We ran RPBE on Ta segregated to the coincidence interface between Mo(110) and Ti(0001) (one solute atom per 1.05 nm², matched at 15:14 surface cells, rotated by 0.4°, Ti strained by 1.4% and -0.6%) (remark: not checked against measurements; an idealized interface, with no sites tried inside the Ti; the partner has distorted) and found that its segregation energy from a substitutional site in bulk Mo (negative if bound) (most stable site) is 0.11 eV.
We ran GGA-PBEsol on Ca segregated at the Σ5 (310)[001] symmetric tilt grain boundary in bcc Mo (one solute atom per 0.78 nm²) (remark: the same calculation in r2SCAN missed its lab check) and found that its segregation energy from a substitutional site in bulk Mo (negative if bound) (most stable site) is -0.94 eV.
We ran r²SCAN on Pt segregated to the coincidence interface between Mo(110) and TiN(001) (most stable interstitial site, one solute atom per 0.84 nm², matched at 12:10 surface cells, rotated by 26.2°, TiN strained by -1.9% and -4.1%) (remark: not checked against measurements; an idealized interface, with no sites tried inside the TiN) and found that its segregation energy from a substitutional site in bulk Mo (negative if bound) is -0.99 eV.
We ran r²SCAN on Cr segregated to the coincidence interface between Mo(110) and Si-terminated 3C-SiC(111) (substituting for Mo 1.0 Å from the interface plane, one solute atom per 0.84 nm², matched at 6:5 surface cells, rotated by 19.5°, SiC strained by 2.3% and 0.2%) (remark: not checked against measurements; an idealized interface, with no sites tried inside the SiC) and found that its segregation energy from a substitutional site in bulk Mo (negative if bound) is -0.16 eV.
We ran r²SCAN on Ag at the Mo(110)/TaN(0001) coincidence interface with Ta-terminated WC-type TaN (one solute atom per 1.05 nm², matched at 15:14 surface cells, rotated by 0.4°, TaN strained by 1.4% and -0.7%) (remark: not checked against measurements; an idealized interface, with no sites tried inside the TaN) and found that its segregation energy from a substitutional site in bulk Mo (negative if bound) (most stable site) is -0.54 eV.
When Mo(110)/bcc-Ta(110) (coincidence interface, interfacial solute: Fe) (substituting on the most compressed Mo site, one solute atom per 0.63 nm², matched at 9:8 surface cells, rotated by 19.5°, Ta strained by 1.1% and 1.1%) is calculated with r²SCAN (remark: not checked against measurements; an idealized interface, with no sites tried inside the Ta; an atom of the conductor has entered the other material), the segregation energy from a substitutional site in bulk Mo (negative if bound) is 0.14 eV.